Calculated properties

At the r2SCAN molecular dynamics level, a recoiling O atom in Si2N2O (sinoite structure, axes c < b < a, bonded to 2 Si, 200-atom cell at 0 K, kicked along [-0.39 1 -0.21], 48° from pointing at a bonded neighbour, on a line that passes 0.6 Å from the N atom 2.6 Å ahead) (remark: this method missed its lab check in oxides) shows a threshold displacement energy for any permanent damage of 21.6 eV and a TDE for Frenkel pair production (PKA or any other atom) of 21.6 eV.